Calculated properties

1. orthorhombic Ni3CuAl4 [Pmmm, #47], Zn on the Al site (Zn_Al) (next to 8 Ni), 1 in 16: LDA DOS within ~0.4 eV of EF 0.340 states/eV per atom
2. orthorhombic FePt2Cu [Pmmm, #47], Ru on the Fe site (Ru_Fe), 1 in 8: r2SCAN (remark: doubtful) energy of substitution 1.50 eV